First-principles data

RbAgFeF6 (space group I-4m2); r²SCAN+U (remark: the magnetic order is undecided); maximum local magnetic moment 3.95 μB; spontaneous magnetization 0.00 T; E(lowest non-FM order) − E(FM) 0.0 meV per magnetic atom
francium cesium platinum antimonide (FrCsPtSb2) (space group Cmcm), (110) surface; r²SCAN+rVV10; γ_surf 0.26 J/m2
titanium chromium carbide (Ti5Cr2C7) (space group P-1); DFT-r2SCAN; mass density 5.22 g/cm³; decomposition energy (negative if stable) 51 meV/atom; cohesive energy of the solid 6.63 eV per atom; DOS at EF 0.29 per eV per atom
beta-ytterbium orthoborate; DFT-r2SCAN (remark: the magnetic order is undecided); maximum local magnetic moment 0.93 μB; spontaneous magnetization 0.20 T; E(lowest non-FM order) − E(FM) 0.0 meV per magnetic atom
FeAg (space group P4/mmm); DFT-r2SCAN; mass density 9.10 g/cm³; decomposition energy (negative if stable) 394 meV/atom; cohesive energy of the solid 3.37 eV per atom; DOS at EF 0.54 per eV per atom
strontium gallium silicide (Sr2Ga3Si4) (space group C2/m); DFT-r2SCAN; mass density 3.90 g/cm³; decomposition energy (negative if stable) 68 meV/atom; cohesive energy of the solid 3.76 eV per atom; DOS at EF 0.23 per eV per atom
NiAl2ZrN4 (space group R3m); DFT-r2SCAN (remark: the magnetic order is undecided); maximum local magnetic moment 1.49 μB; spontaneous magnetization 0.27 T; E(lowest non-FM order) − E(FM) 0.0 meV per magnetic atom
iron aluminum carbide (Fe3AlC) (space group R-3m), (01-12) surface; DFT-r2SCAN; vacuum work function 4.36 eV
strontium hafnium sulfide (SrHfS4) (space group P4_2/mmc); r²SCAN+rVV10; theoretical band gap Eg 0.36 eV
Ba3Sc2GeV2AsO5 (space group I4mm); DFT-r2SCAN; magnetic moment per atom 0.00 μB/atom
mercury selenide (HgSe2) (space group Pa-3), (110) surface; r²SCAN+rVV10; γ_surf 0.38 J/m2
pyrochlore cadmium osmate; DFT-HSE06; mean atomic volume 12.0 A^3/atom
barium titanium telluride (Ba2Ti2Te5) (space group P2/c); DFT-r2SCAN (remark: the magnetic order is undecided); maximum local magnetic moment 1.37 μB; spontaneous magnetization 0.07 T; unsigned degree of spin polarisation at EF 84 %; E(lowest non-FM order) − E(FM) 0.0 meV per magnetic atom
Ta-Co compound TaCo3 (space group R-3m); DFT-r2SCAN; E_form -0.08 eV per atom
Tc4Ti4Sr7BaO24(111) slab (space group P4/mmm); DFT-r2SCAN (remark: may be polar); γ_surf 1.59 J/m2
calcium nickel gold arsenide (CaNiAu5As3) (space group Pm); DFT-r2SCAN; mean atomic volume 18.9 A^3/atom
Mn4B6O12Te (space group I-43m); r²SCAN+U; mass density 4.04 g/cm³; decomposition energy (negative if stable) 24 meV/atom
Ti-V-Ru-Al compound TiVRuAl (space group F-43m); DFT-r2SCAN; E_form -0.56 eV per atom
Mn2CaGeN4 (space group P3_121); DFT-r2SCAN; maximum local magnetic moment 3.06 μB; spontaneous magnetization 0.00 T; unsigned degree of spin polarisation at EF 0.00 %; E(lowest non-FM order) − E(FM) -37 meV per magnetic atom
RuTeS (space group Pmn21); r²SCAN+rVV10; mean atomic volume 19.0 A^3/atom
Cs2Au2Sn (space group I41/amd), (110) surface; DFT-r2SCAN (remark: perhaps lowered by a distortion); γ_surf 0.31 J/m2
GaSn2Sb (space group R-3m); r²SCAN+rVV10; E_form 0.18 eV per atom
iron rhodium silicide (FeRhSi) (space group Pnma); DFT-r2SCAN; mass density 8.04 g/cm³; decomposition energy (negative if stable) 102 meV/atom; cohesive energy of the solid 5.42 eV per atom; DOS at EF 0.47 per eV per atom
titanium aluminum nitride (Ti4Al2N) (space group P-3m1); SCAN (remark: the magnetic order is undecided); magnetic moment per atom 0.05 μB/atom
Al2ZnCo3Fe3Ta3 (space group Imm2), double counting: fixed, bands: pbesol, kelvin: 600; PBEsol+DMFT at 600 K with a fixed double counting, paramagnetic; DMFT bandgap Eg in the PM phase 0.0 eV; ratio of the DMFT effective mass to the band mass 1.64; Sommerfeld coefficient γ per formula unit from DMFT 49.7 mJ/(mol K²); maximum single-axis long-lived local moment of the paramagnetic phase from DMFT 0.43 μB; largest equal-time local moment along one axis in DMFT 1.70 μB
Co-Zn compound CoZn (space group P4/mmm); r²SCAN with spin-orbit coupling, self-consistent; self-consistent r2SCAN magnetocrystalline anisotropy constant K -2.00 MJ/m³; magnetocrystalline anisotropy energy (MAE) per magnetic atom from self-consistent r²SCAN calculations -0.300 meV
scandium orthoarsenate (ScAsO4) (space group P2/c); DFT-r2SCAN; clamped-ion permittivity ε∞ computed with the r2SCAN functional 4.35
AgSiTe2 (space group P-1); r²SCAN+rVV10; mean atomic volume 29.6 A^3/atom
LiMnCuGa (space group F-43m); DFT-r2SCAN; rigidity modulus 55 GPa; Young's modulus 136 GPa
tellurium(IV) oxide (TeO2) (space group C2/c); r²SCAN+rVV10; magnetic moment per atom 0.00 μB/atom
P3O7 (space group Pnma); r²SCAN+rVV10; magnetic moment per atom 0.00 μB/atom
BiMnRhSe4 (space group Pnma); r²SCAN+rVV10; E_form -0.60 eV per atom